First-principles data

InGaZnO4 (amorphous), O atom (neighbours Ga at 1.85 Å (which has 3 O), Zn at 1.91 Å (3 O), Zn at 1.98 Å (4 O); 2.87 Å from the defect) at an O vacancy holding one H (charge 0; as H on metal; the missing O was bonded to 2 Ga and 2 Zn; nearest metals Zn at 1.7 Å, Zn at 2.0 Å, Ga at 2.2 Å, Ga at 2.4 Å and Zn at 3.4 Å); LAK on r²SCAN geometries (remark: not checked against measurements; a learned potential made the glass; this form is never the stable one in HSE06); contact hyperfine parameter for O-17: -51.7 MHz; smallest-magnitude principal value of the ¹⁷O hyperfine tensor: -40.3 MHz; intermediate-magnitude principal component of the oxygen-17 hyperfine interaction: -40.9 MHz; largest-magnitude principal component of the oxygen-17 hyperfine interaction: -73.8 MHz